DFT results

Task: estimate the rev-vdW-DF2 result for Sn3 supported on 4H-SiC(0001) with one H bonded to every surface Si atom (lowest form found, unreacted with the surface) (remark: the same calculation in r2SCAN+rVV10 missed its lab check; the program warned about an electronic state).
Answer: average energy per atom needed to remove all atoms of the cluster from the surface to vacuum as free atoms 2.00 eV

Q: What does harmonic transition-state theory on rev-vdW-DF2 give for the reaction NiCp(NO)* → Ni(Cp)* + NO* on Al/Ni-terminated NiAl(110) precovered with 3.0 (Cp) per nm² (1.64 nm² cell) (remark: this method missed its lab check on clean surfaces' barriers; may be too fast, as any rise to the separated fragments isn't counted)?
A: The log10 k_fwd (s⁻¹) at 200 °C is 3.6, the log10 k_fwd (s⁻¹) at 300 °C is 5.3 and the log10 k_fwd (s⁻¹) at 400 °C is 6.4.

Q: What does r²SCAN give for AlAs (F-43m) with Se on 3.12% of the As sites (6.8×10²⁰ cm⁻³) (periodic array of neutral dopants, at the undoped r2SCAN lattice, no spin-orbit coupling) (remark: not checked against measurements)?
A: The shift of the valence band maximum on doping, referenced to the host atomic cores is -0.058 eV, the fraction of spectral weight preserved at the valence band edge is 98 %, the Se-projected weight of the valence-band edge is 1.2 %, the doping-induced conduction band edge shift (aligned at the host cores) is -0.044 eV, the spectral weight retained by the conduction band edge is 98 % and the Se-projected weight of the conduction-band edge is 2.6 %.

Task: estimate the PBEsol on HSE06 geometries result for a defect pair of a Lu substitutional on Hf and a Sn substitutional on Hf in monoclinic HfO₂ (charge 0, spin 1/2, about C1 symmetry, nucleus: O with 3 Hf at 2.15 to 2.21 Å and 1 O at 2.24 Å, with the most spin).
Answer: isotropic ¹⁷O HFCC -33.5 MHz, electron–nuclear dipolar coupling constant T for ¹⁷O (A∥ = A_iso + 2T) -70.1 MHz, C_Q(¹⁷O) -6.64 MHz and ∫(ρ↑ − ρ↓) dV over the atom's Voronoi cell 0.448 electrons

Q: What does HSE06 on r²SCAN geometries give for an In atom (bonded to 5 O at 2.08 to 2.28 Å) in amorphous indium-zinc oxide (1:5 In:Zn) (defect-free, quenched sample 5) (remark: such values missed their lab check, which had only other elements; a learned potential made the glass)?
A: The ¹¹⁵In nuclear quadrupole coupling constant (C_Q) is 353 MHz.

Task: estimate the r²SCAN result for an O atom (bonded to 1 Ga and 2 Zn at 1.81 to 2.01 Å) in amorphous In-Ga-Zn oxide (In:Ga:Zn = 5:1:3) (defect-free, quenched sample 6) (remark: such values missed their lab check; a learned potential made the glass).
Answer: oxygen-17 quadrupolar coupling C_Q 3.15 MHz and electric field gradient asymmetry parameter 0.78

Q: What does r²SCAN+rVV10 on rev-vdW-DF2 geometries give for an ordered monolayer of the aminosilane C16H37NSi (O-H* + R-SiMe2(NMe2) → O-SiMe2R* + HNMe2, R = dodecyl) on hydroxylated rutile SnO2(110), with 4.7 terminal OH and 4.7 bridging OH per nm² (remark: not checked against measurements; sensitive to the slab's thickness; a small difference, which magnifies errors)?
A: The reaction energy per additional molecule as coverage goes from 2.33 to 3.11 nm⁻² (negative if favourable) is -0.2 eV.

Task: estimate the r²SCAN+rVV10 result for the band of the symmetric Si-C stretch of CH3 bonded to Si (one mode per cell) at the reacting site after the step N-H* + SiMe3(NMe2) → N-SiMe3* + HNMe2 on (101̄0) surface of GaN with one NH₂ group bonded to each outermost gallium and one hydrogen atom to each outermost nitrogen (1.0 nm² cell) (remark: not checked against measurements; the product may have lower forms).
Answer: infrared intensity I_⊥ (per cell, field perpendicular to the surface plane) 0.1 km/mol

Q: What does PBEsol on rescaled r²SCAN geometries give for the Mn_Mo-O_i pair in Mo (Im3̄m) (108-site supercell, 3.90 Å apart, sharing 1 host neighbour, O beside 6 Mo) (remark: not checked against measurements; the functionals find different magnetic states)?
A: The pair binding energy (positive when binding is favorable) is 0.040 eV.

Task: estimate the ωB97X-D3(BJ) result for the gas-phase protolysis MoH2Cp2 + (CH3)3CNH2 → MoH((CH3)3CNH)Cp2 + H2.
Answer: Mo-N bond length in the first product (bond formed by the reaction) 2.04 angstrom, MBO(Mo–N) for the new bond in the first product 0.89, Mo Hirshfeld charge (first product) 0.48 e, new H-H bond length (product 2) 0.76 angstrom and MBO of the newly formed H–H bond in the second product 1.00

Q: What does rev-vdW-DF2 give for Si₂H₆* on Rh(111) bearing 2.5 pre-adsorbed N,N′-dimethylacetamidinate (Me-amd) ligands per nm² (1.57 nm² cell, Me-amd: N,N'-dimethylacetamidinate) (remark: this method missed its lab check on clean surfaces; it may split as it lands)?
A: The adsorption energy E_ads (negative = bound) is -0.27 eV.

Task: estimate the optB88-vdW//rev-vdW-DF2 result for the reaction Si2Cl6* → SiCl2SiCl3* + Cl* on Si-terminated CoSi2(111) precovered with 2.7 Me-amd per nm² (1.49 nm² cell, Me-amd: N,N'-dimethylacetamidinate) (remark: the same calculation in rev-vdW-DF2 missed its lab check on clean surfaces' barriers; the layer has a lower arrangement that the search missed; the barrier may be too low, as DFT didn't follow the whole path).
Answer: transition-state energy relative to the adsorbed reactant 0.18 eV and E_TS relative to the gas-phase reactant -0.61 eV

Q: What does optB86b-vdW on r²SCAN geometries give for Crᵢ diffusion in Ta (Im3̄m) (remark: not checked against measurements; activation energies built on it missed their lab check)?
A: The migration energy for three-dimensional diffusion is 0.26 eV.

Task: estimate the RPBE//r²SCAN+rVV10 result for the reaction Sn-O-H* + SiMe3(NMe2) → Sn-O-SiMe3* + HNMe2 (next cycle's ligand exchange; following O-H* + SnCl4 → O-SnCl3* + HCl and then O-SnCl3* + H2O → O-SnCl2(OH)* + HCl and then O-SnCl2(OH)* + H2O → O-SnCl(OH)2* + HCl and then O-SnCl(OH)2* + H2O → O-Sn(OH)3* + HCl; the grafted Sn is bonded to one O and one OH of the surface) on α-cristobalite SiO₂(101) at a hydroxyl coverage of 4.9 nm⁻² (one OH per silanol Si) (1.63 nm² cell) (remark: not checked against measurements; includes a rearrangement of the surface; other bonds change too; the reference surface relaxed to a lower form; the starting fragment isn't quite the equation's).
Answer: energy of adsorption of the unreacted species (exothermic taken as negative) 0.40 eV

Q: What does r²SCAN give for an extra S atom in amorphous Ti35Si22N43 (in one cell, at the most stable site, with nearby atoms Ti 2.44, Ti 2.48, Ti 2.51, Ti 2.56, N 2.72, Ti 2.77 Å away) (remark: a most stable site has a host atom moved to another place, and a lower one may have been missed; a learned potential made the glass)?
A: The vibrational frequency ν_min of S (lowest of 3 modes, fixed host) is 218 cm⁻¹, the vibrational wavenumber of S in the frozen host (intermediate of three modes) is 285 cm⁻¹ and the S vibrational frequency (frozen host, highest of three modes) is 343 cm⁻¹.

Task: estimate the harmonic transition-state theory on r²SCAN+rVV10//rev-vdW-DF2 result for the reaction HCOOH* → HCO* + OH* on Ru(10-15) precovered with 8.9 CO per nm² (1.35 nm² cell) (remark: the same calculation in rev-vdW-DF2 missed its lab check on clean surfaces' barriers; the layer rearranges into a higher form than its reference, and a lower one may exist; the barrier may be too high, as the path starts above the reactants' lowest state; the search may have missed a lower arrangement of the layer).
Answer: log10 k_fwd (s⁻¹) at 200 °C 1.6, log10 k_fwd (s⁻¹) at 300 °C 3.4, log10 k_fwd (s⁻¹) at 400 °C 4.7 and log10 of the site-normalized backward rate constant in s⁻¹ at unit coverages, 300 °C -1.4

Q: What does r²SCAN+rVV10 give for the band of the twist of CH2 bonded to two C (one mode per cell) at the reacting site after the step O-H* + Si(nPr)Cl3 → O-Si(nPr)Cl2* + HCl on surface-hydroxylated α-Al₂O₃(0001) with bridge-bonded OH at an areal density of 15.3 nm⁻² (1.4 nm² cell) (remark: the product may have lower forms)?
A: The contribution of the assigned motion to the band is 59 %.

Task: estimate the HSE06 result for interstitial H in amorphous Ga-Sn-O with an Ga/Sn atomic ratio of 1/1 (remark: a learned potential made the glass; probably too shallow; leaves out levels buried in the valence band).
Answer: standard deviation over sites of the occupied Kohn-Sham level of H, charge -1 0.23 eV

Task: estimate the TASK on r²SCAN geometries result for F-43m AlAs containing 6.8×10²⁰ cm⁻³ of Be_Al defects (3.12% of Al sites) (periodic array of neutral dopants, at the undoped r2SCAN lattice, no spin-orbit coupling) (remark: not checked against measurements).
Answer: Fermi level position below the VBM in a rigid-band model of the undoped host with the same number of holes 0.145 eV and density of states at E_F with the host bands unperturbed and E_F shifted to give the same hole concentration 6.9e+21 per eV per cm³

Task: estimate the LAK on r²SCAN geometries result for an H atom (of a hydroxyl; nearest O at 0.994 and 1.78 Å; its O has Zn at 1.98 Å (which has 4 O), Zn at 2.12 Å (4 O), Zn at 2.25 Å (3 O)) at interstitial H (charge -1; as a hydroxyl; nearest metals Zn at 2.5 Å, Zn at 2.5 Å, Zn at 2.8 Å, Zn at 2.9 Å and Ga at 3.0 Å) in amorphous gallium-zinc oxide (1:5 Ga:Zn) (remark: such values missed their lab check, which had only other elements; a learned potential made the glass; metals trap two of the electrons, and in HSE06 such forms are almost never as stable as charge +1; includes a lasting rearrangement of the glass).
Answer: ²H C_Q 0.211 MHz and electric field gradient asymmetry parameter 0.02

Task: estimate the harmonic transition-state theory on RPBE//rev-vdW-DF2 result for the reaction Al(N(CH3)2)2(acac)* → Al(N(CH3)2)2* + acac* on Al/Ru-terminated RuAl(110) (acac: acetylacetonate).
Answer: log10 of the site-normalized backward rate constant in s⁻¹ at unit coverages, 300 °C 13.1 and log10 of the reaction probability per incident gas molecule at 300 °C -14.0

Q: What does PBE0-D3(BJ)//ωB97X-D3(BJ) give for the gas-phase silylation reaction SiH₂I₂ + SiH₂Cl₂ → SiH₂ISiHCl₂ + HI (remark: not checked against measurements)?
A: The enthalpy of the singlet transition state relative to the separated reactants at 298 K is 184.6 kJ/mol.

Task: estimate the r²SCAN+rVV10 result for interstitial O near the interface of amorphous HfO2 on monolayer MoS2 (0.2 Å into the monolayer MoS2 from interface 2, bonded to 1 Hf + 1 S at charge 0, bonded to 1 H + 2 Hf at charge -2) (remark: one site in one model; shallow levels aren't counted; the defect moves or rebonds away from this site; its depth differs with its charge).
Answer: thermodynamically stable charge state for a Fermi energy at the VBM of single-layer MoS₂ 0.00 e and equilibrium charge state (E_F at the 1L-MoS₂ CBM) -2 e

Task: estimate the r²SCAN+rVV10 result for the reaction Si-O + CH3OH → Si-OCH3 + H-O of one molecule with one Si-O bond in amorphous SiO₂ with one OH group per six Si atoms (Si₃₆O₇₅H₆ model) (at one 1.61 Å bond picked as typical, with the attacked Si bonded to 4 O, and the leaving O to 2 Si at an angle of 156° to the bond) (remark: barely checked against measurements; the glass is a bond-switching model; probably about 0.2 eV too low, to judge by coupled cluster on molecules).
Answer: barrier height ΔE‡ relative to the infinitely separated molecule and glass 1.48 eV and ΔE‡ relative to the molecule's lowest minimum beside the bond 2.01 eV

Q: What does harmonic transition-state theory on r²SCAN+rVV10//rev-vdW-DF2 give for the surface reaction IrCl(CO)₃_ads → IrCl(CO)₂_ads + CO_ads on Ir(111) with a Cl precoverage of 6.8 × 10¹⁴ atoms/cm² (1.03 nm² cell) (remark: the same calculation in rev-vdW-DF2 missed its lab check on clean surfaces' barriers; the layer rearranges into a higher form than its reference, and a lower one may exist; may be too fast, as any rise to the separated fragments isn't counted)?
A: The log10 k_fwd (s⁻¹) at 200 °C is 7.5, the log10 k_fwd (s⁻¹) at 300 °C is 8.4, the log10 k_fwd (s⁻¹) at 400 °C is 9.0 and the log10 of the reactive uptake coefficient at 300 °C, excluding site blocking by the layer is 0.0.

Q: What does HSE06 (partly with r²SCAN force constants) + T-matrix and Boltzmann transport give for a Fe interstitial defect in wurtzite ZnO (P6₃mc) (charge +2, 4 unpaired electrons, no free-carrier scattering, 1e20 defects/cm³, averaged over directions) (remark: the same calculation in r2SCAN missed its lab check on dopants that give free carriers; the defect's scattering is probably a little low; leaves out scattering by the defect's spin or reorientation)?
A: The lattice contribution to thermal conductivity at 300 K including boundary scattering with L_b = 20 nm is 8.04 W/(m K), the lattice contribution to thermal conductivity at 300 K including boundary scattering with L_b = 100 nm is 13.3 W/(m K) and the lattice contribution to thermal conductivity at 300 K including boundary scattering with L_b = 1000 nm is 19.9 W/(m K).

Task: estimate the transition-state theory with Eckart tunneling on ωB97M-V//ωB97X-D3(BJ) result for the gas-phase reaction WO₂Cl₂ + PH₃ → WO₂(PH₂)Cl + HCl (remark: this method missed its lab check on rates).
Answer: log10(k_∞/cm³ molecule⁻¹ s⁻¹) at 100 °C -30.8, log10(k_∞/cm³ molecule⁻¹ s⁻¹) at 200 °C -27.1, log10(k_∞/cm³ molecule⁻¹ s⁻¹) at 300 °C -24.6 and log10(k_∞/cm³ molecule⁻¹ s⁻¹) at 400 °C -22.8

Task: estimate the ωB97M-V/SMD//B3LYP-D4 with no outer waters and a literature proton hydration energy result for the aqueous-phase deprotonation [Y(HSO₄)(H₂O)₈]²⁺ → [Y(SO₄)(H₂O)₇]⁺ + H⁺ + H₂O (ligand, in any protonation state: sulfate) (remark: this method missed its lab check; the method's mean absolute error on like measurements is 4.1 log units).
Answer: acid dissociation constant (pKa) at 25 °C -7.5 and standard Gibbs free energy change for the reaction at 25 °C -42.8 kJ/mol

Task: estimate the PBEsol result for Hf₀.₅Zr₀.₅O₂:(Sc,Cl) in the polar Pca2₁ phase, 6.25% cation-site Sc and 3.12% anion-site Cl (stress-free, one quasi-random Hf15Zr15Sc2O62Cl2 cell, uniform polarization reversal with oxygen crossing the cation planes, through Pbcm) (remark: not checked against measurements).
Answer: switching barrier E_b 126.4 meV per formula unit, ΔE(reversed − initial), same dopant site occupancy 2.4 meV per formula unit and ½ΔP on switching, c-axis component 62.9 μC/cm2

Task: estimate the collision-limit rate theory on PBE0-D3(BJ)//ωB97X-D3(BJ) result for the vapor-phase protolysis SnCl₂ + CH₃CH(CH₃)OH -> Sn(CH₃CH(CH₃)O)Cl + HCl (remark: the same calculation in ωB97M-V missed its lab check on rates; no saddle was found, and the real rate may be far lower).
Answer: log10 of the upper-bound bimolecular rate constant in cm³/(molecule·s) at 100 °C (high-pressure limit) -18.2, log10 of the upper-bound bimolecular rate constant in cm³/(molecule·s) at 200 °C (high-pressure limit) -16.7, log10 of the upper-bound bimolecular rate constant in cm³/(molecule·s) at 300 °C (high-pressure limit) -15.7 and log10 of the upper-bound bimolecular rate constant in cm³/(molecule·s) at 400 °C (high-pressure limit) -15.0

Q: What does r²SCAN+rVV10 give for a freestanding Hf₀.₅Zr₀.₅O₂ membrane with (100) faces and 6 cation layers, derived from the centrosymmetric Pbcn polymorph (indexed on a 4.9 × 5.7 × 5.2 Å cell, Hf and Zr in alternate planes, at -3% biaxial strain, bare) (remark: the same calculation in HSE06 missed its lab check; it may have no barrier to the lower form; only metastable; the k-mesh can miss a band edge)?
A: The ionisation energy from the bulk band edge (face with the higher vacuum level) is 8.07 eV and the IP (bulk VBM, lower-vacuum-level side) is 7.81 eV.

Task: estimate the rev-vdW-DF2 result for the reaction Ni(Me-amd)2* → Ni(Me-amd)* + Me-amd* on Ni/Si-terminated NiSi(111) precovered with 7.8 Ni per nm² (1.54 nm² cell, Me-amd: N,N'-dimethylacetamidinate) (remark: this method missed its lab check on clean surfaces' barriers; the saddle has no imaginary mode on a rigid slab).
Answer: E_TS relative to the gas-phase reactant -4.28 eV and change in transition-state energy from the clean surface, with both energies relative to the gas 0.39 eV